[PBEsol] Au3GaSn in #11, (100) surface, 10.9 Å thick: density of states within about 0.2 eV of the Fermi energy = 0.299 states/eV per atom
[HSE06] CaPd2Sb in #62, (100) surface, 11.3 Å thick: density of states within about 0.2 eV of the Fermi energy = 0.424 states/eV per atom
[HSE06] Ca2Pd2Ge in #15, (010) surface, 11.2 Å thick: density of states within about 0.2 eV of the Fermi energy = 0.397 states/eV per atom
[PBEsol] Ni2AuInSb in #156, (11-20) surface, 4.2 Å thick (remark: doubtful): density of states within about 0.2 eV of the Fermi energy = 0.820 states/eV per atom
[r2SCAN] MnCo4Ni4 in #139, (100) surface, 7.4 Å thick: density of states within about 0.2 eV of the Fermi energy = 0.914 states/eV per atom, spin polarization ratio near the Fermi energy = -71.09 %, maximum spin magnetic moment on a single atom = 3.618 μ_B
[HSE06] ScV4Ru5 in #123, (110) surface, 8.5 Å thick: density of states within about 0.2 eV of the Fermi energy = 0.485 states/eV per atom
[PBEsol] CePdP in #194 (remark: doubtful): density of states within about 0.2 eV of the Fermi energy = 2.697 states/eV per atom
[HSE06] YRhZn, (10-10) film, about 12 Å thick (on the ordered crystal's own axes): density of states within about 0.2 eV of the Fermi energy = 0.300 states/eV per atom
[HSE06] SrCu2Sn in P63/mmc: density of states within about 0.2 eV of the Fermi energy = 0.271 states/eV per atom
[r2SCAN] KZrTe2 in #160, (11-20) surface, 8.1 Å thick: density of states within about 0.2 eV of the Fermi energy = 0.605 states/eV per atom
[HSE06] Sc2RuPd in #123, (110) surface, 4.6 Å thick: density of states within about 0.2 eV of the Fermi energy = 0.410 states/eV per atom
[PBEsol] Pd2AuBi in Fm-3m, (110) surface, 9.3 Å film (remark: doubtful): density of states within about 0.2 eV of the Fermi energy = 0.463 states/eV per atom
[optB88-vdW] TiNb2Mo in #225, (110) surface, 4.5 Å thick: density of states within about 0.2 eV of the Fermi energy = 1.391 states/eV per atom
[HSE06] Sr2Ni3, slab cut parallel to the (100) plane, ~8 Å thick, outermost Sr replaced by Ba (remark: doubtful: the cells may be in different spin or electronic states, so their differences needn't come from the stated change): density of states within about 0.2 eV of the Fermi energy = 0.236 states/eV per atom
[vdW-DF-cx] La2Cu3Si in #194, (10-10) surface, 9.5 Å thick: density of states within about 0.2 eV of the Fermi energy = 0.627 states/eV per atom
[HSE06] VMoSi in #189, (10-10) surface, 23.0 Å thick: density of states within about 0.2 eV of the Fermi energy = 0.349 states/eV per atom
[PBEsol] Mn2Zn5, (001) film, about 10 Å thick ({11-23} on the underlying hexagonal axes), with Ni for the outermost Mn: density of states within about 0.2 eV of the Fermi energy = 0.532 states/eV per atom, spin polarization ratio near the Fermi energy = -29.97 %, maximum spin magnetic moment on a single atom = 2.905 μ_B
[TM] Ba2LaO3, slab cut parallel to the (001) plane, thickness ≈ 12 Å, indices referred to the ordered cell, Ca substituted for the outermost Ba: density of states within about 0.2 eV of the Fermi energy = 0.368 states/eV per atom
[LDA] Rb2TcCl2Br4 in #139: density of states within about 0.2 eV of the Fermi energy = 1.085 states/eV per atom
[EV93] BaScSn in #129, (100) surface, 7.4 Å thick: density of states within about 0.2 eV of the Fermi energy = 1.393 states/eV per atom
[r2SCAN] SrRh2Sn2 in #139, (101) surface, 8.2 Å thick: density of states within about 0.2 eV of the Fermi energy = 0.468 states/eV per atom
[BEEF-vdW] AuAg4In in Cmmm, (100) surface, 8.2 Å film (remark: doubtful): density of states within about 0.2 eV of the Fermi energy = 0.312 states/eV per atom
[PBEsol] Ti3Ru in P4/mmm: density of states within about 0.2 eV of the Fermi energy = 1.263 states/eV per atom, Fermi velocity averaged over the Fermi surface = 2.849 10⁵ m/s
[r2SCAN] La2In in #62, (010) surface, 8.3 Å thick: density of states within about 0.2 eV of the Fermi energy = 1.379 states/eV per atom
[PBEsol] TiPdCuIn in F-43m: density of states within about 0.2 eV of the Fermi energy = 0.505 states/eV per atom, Fermi velocity averaged over the Fermi surface = 3.331 10⁵ m/s, modulus of rigidity (Hill average) = 36.31 GPa, polycrystalline Young's modulus (Hill) = 100.8 GPa, elastic stiffness constant C11 = 162.6 GPa, elastic stiffness constant C12 = 143.9 GPa
[TM] FeIr2Rh in #139, (100) surface, 7.6 Å thick: density of states within about 0.2 eV of the Fermi energy = 1.116 states/eV per atom, spin polarization ratio near the Fermi energy = -5.28 %, maximum spin magnetic moment on a single atom = 3.074 μ_B
[r2SCAN] Zr4PtGa in #97, (100) surface, 6.7 Å thick: density of states within about 0.2 eV of the Fermi energy = 0.875 states/eV per atom
[PBEsol] TaCrGaC in #164, (11-20) surface, 4.5 Å thick: density of states within about 0.2 eV of the Fermi energy = 0.615 states/eV per atom, spin polarization ratio near the Fermi energy = 0.68 %, maximum spin magnetic moment on a single atom = 0.597 μ_B
[BEEF-vdW] Pd4Au3 in #71: density of states within about 0.2 eV of the Fermi energy = 1.097 states/eV per atom
[PBEsol] FeRhPdZn in F-43m, (110) surface, 4.2 Å film: density of states within about 0.2 eV of the Fermi energy = 0.753 states/eV per atom, spin polarization ratio near the Fermi energy = -54.73 %, maximum spin magnetic moment on a single atom = 3.240 μ_B
[r2SCAN] TiMoC, slab cut parallel to the (110) plane, film thickness ~8 Å: density of states within about 0.2 eV of the Fermi energy = 0.595 states/eV per atom
[r2SCAN] CsCl-type NpTe, (110) surface, 7.8 Å thick: density of states within about 0.2 eV of the Fermi energy = 1.091 states/eV per atom, spin polarization ratio near the Fermi energy = 75.45 %, maximum spin magnetic moment on a single atom = 4.430 μ_B